DFT results

tetragonal AgFeBr₄ (P-42c, No. 112) was studied in r²SCAN+U+rVV10, where its volume equals 31.5 Å³/atom.

orthorhombic YFe₄B₁₂ (Immm, No. 71) was studied in DFT (r2SCAN), where its volume equals 10.8 Å³/atom.

monoclinic Na₃Cu₂As₂ (Pm, No. 6) was studied in DFT (r2SCAN), where its volume equals 23.5 Å³/atom.

Within DFT (r2SCAN), HfZrNi2P2 (P-3m1) is found to have a volume of 14.5 Å³/atom.

Within DFT (r2SCAN), tetragonal SrPa₂O₆ (P4/mmm, No. 123) is found to have a volume of 17.7 Å³/atom.

Within r²SCAN+U, rhombohedral Na₂Ba₂V₃F₁₂ (R3, No. 146) is found to have a volume of 15.9 Å³/atom.

SrSe11O23 (Pm) was studied in r²SCAN+rVV10, where its volume equals 14.6 Å³/atom.

cubic LuMnRu₂ (Fm-3m, No. 225) was studied in DFT (r2SCAN), where its volume equals 15.8 Å³/atom.